Al<sub>2</sub>BiLaO<sub>6</sub> [No. 155] was studied in WC, where its conduction-band effective mass equals 0.32 m_0.